Computed values

r2SCAN+rVV10//rev-vdW-DF2 run on reaction AlH3(N(CH3)3)* → AlH2(N(CH3)3)* + H* on Al/Rh-terminated RhAl(110) precovered with 11.9 F per nm², periodic surface cell of 1.01 square nanometres (remark: the same calculation in rev-vdW-DF2 missed its lab check on clean surfaces' barriers; the layer has a lower arrangement that the search missed; the saddle has no imaginary mode on a rigid slab; the surface itself rearranges; counts from the reactant's rearranged layer; may include a further rebuilding of the surface; any barrier to entering the layer is left out; the saddle is mainly another motion than the bond's breaking) finished: ETS relative to the gas-phase reactant = -4.66 eV
r2SCAN+rVV10//rev-vdW-DF2 run on the reaction CH3CH2OH* → CH3CH2O* + H* on Ru(0001) precovered with 3.1 Me-amd per nm², 1.59 nm² cell, Me-amd: N,N'-dimethylacetamidinate (remark: not checked against measurements) finished: reaction energy E_rxn, non-interacting separate adsorbates = -0.35 eV
HSE06 on r2SCAN geometries run on amorphous Ga-Zn-O with Ga:Zn = 1:2, O atom (bonded to 1 Ga and 3 Zn; 3.21 Å from the defect) at an O vacancy holding one H (charge +1; as H on metal; the missing O was bonded to 1 Ga and 2 Zn; nearest metals Ga at 1.7 Å, Zn at 1.9 Å, Zn at 3.3 Å, Zn at 3.3 Å and Ga at 3.3 Å) (remark: such values missed their lab check; a learned potential made the glass; the sign means little, as η is near 1) finished: ¹⁷O NMR quadrupolar coupling parameter C_Q = 2.80 MHz
r2SCAN run on Ir (iridium) [Fm-3m], decohesion at a (111) layer of interstitial hydrogen atoms, H areal density 31.27 nm⁻², i.e. 2 per 2D primitive cell, uncharged cell, interlayer spacing 2.22 Å at the cut (remark: the guests by themselves already part the crystal) finished: change in relaxed ideal work of fracture per H atom (energy at the new surface minus that in the bulk, negative if embrittling) = -1.11 eV, relative shift of the relaxed separation work from the pure-crystal value = -110.1 %
PBEsol on r2SCAN geometries run on Mo3Al [Pm-3n], niobium atom occupying a molybdenum lattice site, chemical-potential range limited by precipitation of the pure elements or by vacancies forming spontaneously, without other compounds as competing phases (remark: not checked against measurements) finished: solution energy of Nb under Mo-rich conditions, relative to bulk Nb = -0.14 eV, solution energy of Nb under Al-rich conditions, relative to bulk Nb = -0.46 eV
r2SCAN+rVV10 on rev-vdW-DF2 geometries run on bare anatase TiO2(101), ordered monolayer of the carboxylic acid C7H5F9O2 (R-COOH → RCOO* + H*, R = 1H,1H,2H,2H-perfluorohexyl, H* on a surface anion), 2.58 molecules per nm², 1 per cell (remark: this kind of calculation missed its lab check; such changes were mostly too negative) finished: change in work function after coating, taken as the vacuum-level step with band bending neglected = 0.06 eV
r2SCAN run on amorphous In-Ga-O with In:Ga = 1:5, Ga atom (bonded to 4 O; 2.46 Å from the defect) at an O vacancy holding two H (charge +2; as one H on metal and a hydroxyl; the missing O was bonded to 1 In and 2 Ga; nearest metals Ga at 1.8 Å, Ga at 1.9 Å, In at 2.5 Å, Ga at 3.2 Å and Ga at 3.6 Å) (remark: not checked against measurements; a learned potential made the glass; without the cell's charged background, about 0.2 eV higher per unit of positive charge; with the core hole its sign may differ) finished: initial-state Ga 1s core-level shift (CLS) from the mean Ga binding energy in the defect-free film = 0.27 eV, initial-state contribution to the Ga 1s binding energy shift, referenced to the same atom with no defect present = 0.77 eV
r2SCAN+rVV10 run on one niobium atom on free-standing monolayer 1H-WSe2 with a vacancy of one tungsten and all its six selenium neighbours, adatom binding site, substrate supercell of 74 atoms finished: highest occupied eigenvalue aligned to the electrostatic vacuum potential on the atom's side = -5.20 eV, LUMO energy relative to the vacuum level on the atom's side = -5.11 eV
harmonic transition-state theory on RPBE//rev-vdW-DF2 run on surface step Al(C2H5)2* + CuCl* → Al(C2H5)2Cl* + Cu* on the Al/Cu-terminated (101) surface of θ-CuAl2 (remark: the saddle is only one stage's, and another may be higher; DFT didn't follow the whole path) finished: log₁₀(k1/s⁻¹), forward step, per site with θ = 1 for each adsorbed reactant, T = 200 °C = 10.9, log₁₀(k1/s⁻¹), forward step, per site with θ = 1 for each adsorbed reactant, T = 300 °C = 11.1, log₁₀(k1/s⁻¹), forward step, per site with θ = 1 for each adsorbed reactant, T = 400 °C = 11.2, lg(k_rev/s⁻¹) at 300 °C, site-normalised, unit coverages = 9.4
r2SCAN-D4/SMD//B3LYP-D4 run on combined attack of H3PO4(aq) and H3O⁺(aq) that cleaves the Si–N bond in silicon nitride modeled as the cluster Si(OH)2F-NHSiH3, associative mechanism, 3 additional explicit waters, preformed etchant complex at 1 mol/L (remark: this method missed its lab check; the change with temperature is unreliable; ωB97M-V's Si-N barriers are far below those from measured etch rates) finished: log10 k (Eyring, per bond, k in s⁻¹, 80 °C, 1 M preassociated etchant) = 6.9, log10 k (Eyring, per bond, k in s⁻¹, 160 °C, 1 M preassociated etchant) = 6.1
r2SCAN run on CoTi [Pm-3m], interstitial carbon, C incorporated from CH4 with loss of H2, at its preferred site coordinated to 2 Co and 4 Ti (remark: not checked against measurements; run without spin, though r2SCAN and PBEsol would make the crystal ferromagnetic) finished: solution energy without ZPE correction = 0.13 eV, ZPE-corrected solution energy = -0.42 eV
r2SCAN run on rock-salt TaC [Fm-3m], Zr migration by the vacancy mechanism, path: the lowest for long-range travel, on Ta's site, paired with a vacancy of Ta (remark: a rival form or path lies close; not checked against measurements) finished: ΔP_min, lowest principal value of the transition-state elastic dipole tensor less the orientational average of the ground-state one (P > 0 for expansion) = 3.5 eV, intermediate principal value of the saddle-point elastic dipole tensor relative to the orientation-averaged ground state (positive = expansive) = 10.9 eV, ΔP_max, largest principal elastic dipole of the transition state after subtracting the orientation-averaged ground-state dipole (positive for dilatation of the crystal) = 37.5 eV